First-principles data

When an Ag dopant on a Ru site in RuSi (space group No. 221) (chemical potentials bounded by the elemental phases or spontaneous vacancy formation, competing compounds not considered) is calculated with RPBE on r2SCAN geometries (remark: not checked against measurements; may not be converged with the cell's size), the dissolution energy of Ag from bulk Ag (Ru-rich) is 3.00 eV and the dissolution energy of Ag from bulk Ag (Si-rich) is 2.53 eV.

We ran r2SCAN on the N interstitial in baddeleyite (ZrO₂) (total magnetization (μB): 0 for q = -1, 1 for q = -2) (remark: a lower electronic state was found; one charge is never the lowest (negative U); the host also self-traps holes; such energies were too low in their lab check) and found that its vertical photoluminescence energy for hole capture at charge -2 is 0.64 eV.

We ran one-shot HSE06 on r2SCAN+rVV10 orbitals and geometries on a free-standing Hf₀.₅Zr₀.₅O₂ slab (parent phase: polar orthorhombic Pca21, orientation: (011), cation layers: 8) (polar axis along c, alternating Hf/Zr layers, 3 extra O per 37 Å² on each face, bound as peroxide) (remark: not checked against measurements; includes the effect of the field from its faces' net charge) and found that its slab energy in excess of the bulk crystal and free O₂ at 0 K, divided by the total area of both surfaces is 2.398 J/m2 and its E − E_ref (ref.: bulk monoclinic P21/c with isolated O₂ at 0 K) is 767.2 meV per cation.

When a Zn atom (bonded to 4 O; 3.68 Å from the defect) at interstitial H (charge -1; as a hydroxyl; nearest metals Zn at 2.6 Å, Zn at 2.6 Å, Zn at 2.6 Å, Ga at 2.6 Å and Zn at 2.8 Å) in In-Ga-Zn oxide (amorphous, 1:3:6 metal atomic ratio) is calculated with r2SCAN (remark: not checked against measurements; a learned potential made the glass; it may ionize in a larger cell; metals trap two of the electrons, and in HSE06 such forms are almost never as stable as charge +1; includes a lasting rearrangement of the glass; without the cell's charged background, about 0.2 eV higher per unit of positive charge; with the core hole its sign may differ), the initial-state ΔBE(Zn 1s) vs. the Zn mean in the defect-free film is -0.10 eV and the initial-state zinc 1s core-electron binding energy minus that of the same atom without the defect is 0.02 eV.

We ran PBEsol on a perovskite SrZrO₃ supercell of 8 formula units with 2 Sr replaced by Bi and another 1 Sr removed (cell relaxed to zero stress, most favorable configuration found, in space group Pm, pseudocubic coordinate system with a ≤ b ≤ c) (remark: not checked against measurements; includes local shifts around the defects) and found that its average a-axis polar displacement of zirconium atoms is 0.000 Å, its mean polar off-centring of zirconium along the b axis is 0.024 Å and its avg. Zr polar shift ∥ c is 0.049 Å.

When the In-vacancy pair (In_Ga–V_N) in wurtzite GaN (lowest-energy structure taken separately for each charge) is calculated with HSE06 (remark: not checked against measurements), the ΔEf (q = 0) at a hydrostatic volume change ΔV/V0 = -1.5% is 78 meV, the ΔEf (q = 0) at a hydrostatic volume change ΔV/V0 = +1.5% is -86 meV, the strain-induced shift in formation energy under -2% in-plane biaxial strain on (001), charge state q = 0 is -63 meV, the change in defect formation energy at -1% strain under uniaxial stress along [100] for charge state 0, most favorable orientation is -18 meV and the change in defect formation energy at +1% strain under uniaxial stress along [100] for charge state 0, most favorable orientation is -14 meV.

We ran non-spin-polarized r2SCAN+rVV10//rev-vdW-DF2 in VASP on the reaction CH2NH* → CHNH* + H* on D023-ZrAl3(110) (remark: the same calculation in rev-vdW-DF2 missed its lab check; these minima needn't be the lowest) and found that its forward Eb with the local minimum just ahead of the TS on the path as initial state is 0.796 eV and its reverse barrier from the local minimum just after the transition state is 0.204 eV.

We ran HSE06 on a Cr dopant on a Ga site in zinc-blende GaAs (charge 0, spin 3/2, about C3v symmetry, nucleus: Ga with 4 As at 2.45 to 2.47 Å, 3.99 Å from the atom with the most spin, mean of 6 alike) (remark: the isotropic part lacks core polarization) and found that its A_iso(⁶⁹Ga) is 21.0 MHz and its ⁶⁹Ga anisotropic hyperfine parameter b (A∥ = a + 2b) is 0.32 MHz.

When the recoil ejection of TiF from the surface of initially bare TiN(100), then modified (added F: 2.8 per nm²) (kick along the outward normal to the group TiF as a whole, which has 5 Ti-N bonds to the surface and whose Ti lies 1.82 Å below the highest atom, 0.71 nm² cell at 0 K, one trajectory after a recoil of 8.526 eV) is calculated with r2SCAN molecular dynamics, the ΔE_pot(t = 153.4 fs) is 7.68 eV.

We ran r2SCAN on a Pt dopant on a Mo site in Mo₂C (space group No. 60) (remark: not checked against measurements) and found that its solution energy of Pt relative to bulk Pt and bulk Mo is 1.55 eV.

We ran LDA on a perovskite SrZrO₃ supercell of 8 formula units with 2 Sr replaced by Nd and another 1 Sr removed (cell relaxed to zero stress, most favorable configuration found, in space group Pm, pseudocubic coordinate system with a ≤ b ≤ c) (remark: the same calculation in PBEsol on the r2SCAN+rVV10 structure missed its lab check) and found that its electronic dielectric constant along a is 4.65, its optical dielectric constant along the b axis is 4.67 and its high-frequency dielectric constant along c is 4.76.

When NH₂NH on CH₂CHCHCH₂/Ru(0001) at a precoverage of 2.0 CH₂CHCHCH₂/nm² (simulation cell of 1.02 nm² in the surface plane) is calculated with RPBE//rev-vdW-DF2 (remark: the same calculation in rev-vdW-DF2 missed its lab check on clean surfaces), the energy of formation from NH₃(g) and H₂(g) is 1.64 eV and the change in adsorption energy relative to the clean surface (positive = weaker binding) is 0.55 eV.

We ran r2SCAN ΔSCF on r2SCAN+rVV10 geometries on a surface N atom (bonded to 2 Si, and to O of the adsorbate; 2.5 Å below the adsorbate-free surface's top heavy atom) beside adsorbed atomic O on β-Si₃N₄(101̄0) slab terminated by 4.5 NH₂ and 4.5 NH per square nanometer of surface (adsorbate coverage of 0.76 per nm²) (remark: its lab check passed, but had no case like this; at best metastable, as a reacted form is lower; a bond of the surface opens) and found that its N 1s core ionization energy (relative to the vacuum level of the surface with no adsorbate, calibrated using one experimental peak) is 402.85 eV, its ΔBE(N 1s) vs. the substrate peak is 1.51 eV, its initial-state part of BE(N 1s) − BE(substrate N 1s) is 1.36 eV and its final-state relaxation term in BE(N 1s) − BE(substrate N 1s) is 0.15 eV.

We ran HISS on an O dangling bond (backed by one Si) with added OH near the interface of SiO2 on the polar faces of 4H-SiC (3.3 Å into the amorphous SiO2 from interface 1, the Si face, (0001), of 4H-SiC against SiO2) (remark: one site in one model; the site was built around H, so may be tight; a lower structure may be missing; not checked against measurements) and found that its passivation reaction energy (negative if exothermic) exchanging atoms with O2 molecules and H2 molecules (Fermi level at mid-gap of 4H-SiC) is -1.44 eV and its reaction energy of passivation by H₂O with 1/2 H₂ released (negative if exothermic), EF at mid-gap of 4H-SiC is 1.31 eV.

We ran HISS on interstitial O near the Al₂O₃/Ge(001) interface (0.1 Å into the amorphous Al2O3 from interface 2, the lower (001) face of Ge against Al2O3, bonded to 1 Al + 2 Ge at charge 0, bonded to 2 Ge at charge -2) (remark: one site in one model; one charge is only metastable; includes a wider rearrangement of the stack; its rebonding leaves an atom further out short of a bond; the defect moves or rebonds away from this site; not converged with the cell's size; the same calculation in HSE06 missed its lab check) and found that its (0/-1) charge transition level above the Ge VBM is 2.39 eV and its (0/-2) charge transition level above the Ge VBM is 1.54 eV.

We ran HSE06 on a Cr dopant on a Sn site in tetragonal rutile SnO₂ (charge -1, spin 3/2, about D2h symmetry, nucleus: O with 3 Sn at 2.06 Å, 3.81 Å from the atom with the most spin, mean of 4 alike) and found that its a_iso(¹⁷O) is -1.03 MHz, its electron–nuclear dipolar coupling constant T for ¹⁷O (A∥ = A_iso + 2T) is -0.21 MHz, its eQV_zz/h at the ¹⁷O nucleus is 6.50 MHz, its EFG asymmetry parameter η is 0.07, its net spin within the atom's Voronoi cell is 0.002 electrons and its p-orbital spin population in the atom's PAW sphere is 0.002 electrons.

When an ordered monolayer of the carboxylic acid C13H23F3O2 (R-COOH → RCOO* + ½ H2, R = 12,12,12-trifluorododecyl) on clean Ta(110) (3.26 molecules per square nanometre, with 1 in the computational cell) is calculated with rev-vdW-DF2 (remark: not checked against measurements), the substrate work function before coating is 5.00 eV.

When an O atom (bonded to 2 Ga and 1 Zn; 3.04 Å from the defect) at an O vacancy holding two H (charge +2; as one H on metal and a hydroxyl; the missing O was bonded to 2 Ga and 1 Zn; nearest metals Ga at 1.7 Å, Ga at 1.9 Å, Zn at 2.3 Å, Zn at 2.7 Å and Ga at 3.4 Å) in amorphous gallium zinc oxide with an atomic Ga:Zn ratio of 1:1 is calculated with r2SCAN (remark: not checked against measurements; a learned potential made the glass; without the cell's charged background, about 0.2 eV higher per unit of positive charge; with the core hole its sign may differ), the initial-state ΔBE(O 1s) vs. the O mean in the defect-free film is -0.03 eV and the initial-state oxygen 1s core-electron binding energy minus that of the same atom without the defect is -0.01 eV.

We ran DLPNO-CCSD(T)/CBS//B3LYP-D4 plus ωB97M-V/SMD solvation on the aqueous-phase hydrolysis of the Si-O linkage by H₃O⁺ in the Si(OSiH₃)(OH)₂-OSiH₃ cluster representing SiO₂ (no extra explicit waters, [etchant] = 1 mol/L, by an associative mechanism) (remark: this method missed its lab check; with so few waters the separated reactants lie too high, so the etchant seems too reactive) and found that its G(reactant complex) − G(separated reactants) at 25 °C is 2.3 kJ mol⁻¹, its ΔG_TS1 relative to the sum of the isolated reactants (Si–O bond making, T = 25 °C) is 78.4 kJ mol⁻¹, its G_rel of the intermediate (adduct, 25 °C, separated reactants as reference) is 57.0 kJ mol⁻¹, its Gibbs energy at 25 °C of the second transition state, where the silicon–oxygen bond breaks, referenced to infinitely separated reactants is 71.0 kJ mol⁻¹ and its relative Gibbs energy of the post-reaction complex (25 °C, separated reactants as zero) is 43.0 kJ mol⁻¹.

We ran rev-vdW-DF2 on Al(C₂H₅)₃* → Al(C₂H₅)₂* + C₂H₅* over Al-terminated θ-phase CuAl₂(001), hfac precoverage 1.1 nm⁻² (1.83 nm² cell, hfac: hexafluoroacetylacetonate) (remark: this method missed its lab check on clean surfaces' barriers; the surface itself rearranges) and found that its forward barrier Ea,fwd, referenced to the adsorbed reactant is 0.21 eV and its ETS − E(gas-phase reactant) is -1.19 eV.

When an O atom (bonded to 3 Ga; 3.58 Å from the defect) at interstitial H (charge +1; as a hydroxyl; nearest metals Ga at 2.5 Å, Ga at 2.6 Å, Ga at 3.1 Å, Ga at 3.4 Å and Ga at 3.5 Å) in amorphous gallium zinc oxide with an atomic Ga:Zn ratio of 5:1 is calculated with r2SCAN (remark: not checked against measurements; a learned potential made the glass; without the cell's charged background, about 0.2 eV higher per unit of positive charge; with the core hole its sign may differ), the initial-state ΔBE(O 1s) vs. the O mean in the defect-free film is -0.33 eV and the initial-state oxygen 1s core-electron binding energy minus that of the same atom without the defect is 0.21 eV.

When the gas-phase protolysis Hf(N(CH₃)₂)4 + H₂O₂ → Hf(N(CH₃)₂)3(OOH) + HN(CH₃)₂ is calculated with PBE0-D3(BJ)//ωB97X-D3(BJ) (remark: the same calculation in ωB97M-V missed its lab check on activation energies; part of the path wasn't followed, so the barrier may be higher), the enthalpy barrier at 298 K with respect to the free reactants on the singlet potential energy surface is -56.4 kJ mol⁻¹.

When the elementary step SiH₃CH₃* → CH₃* + SiH₃* on the Si-terminated tetragonal MoSi₂(112) slab bearing 5.6 I per nm² (simulation cell of 1.24 nm² in the surface plane) is calculated with optB88-vdW//rev-vdW-DF2 (remark: the same calculation in rev-vdW-DF2 missed its lab check on clean surfaces' barriers; the barrier may be far too high, as the path may not begin at the reactant's lowest pose; the surface itself rearranges; the layer rearranges into a higher form than its reference, and a lower one may exist; the search may have missed a lower arrangement of the layer; the clean surface was searched harder than the layer; it binds differently on the clean surface), the ΔETS relative to the clean surface (gas-phase reference for both) is 1.03 eV.

We ran PBEsol on r2SCAN geometries on In diffusion by exchange with a vacancy in TiAlN₂ (space group No. 141) (atomically ordered alloy, impurity substituting for nitrogen and paired with a vacant nitrogen site) (remark: not checked against measurements; an upper bound; activation energies built on it missed their lab check) and found that its migration energy along [010] is 3.36 eV, its upper limit on the migration energy for diffusion in all three dimensions is 3.36 eV and its highest saddle-point energy for solute jumps, relative to the most stable solute–vacancy pair is 1.53 eV.